Computed values

According to HSE06, Ca3Fe2O5Br2 (space group I4/mmm) has a calculated direct band gap of 3.72 eV.
At the r2SCAN+U level, La3PuO6Cl3 (space group P2_1) shows an atomic volume of 17.1 Å3/atom.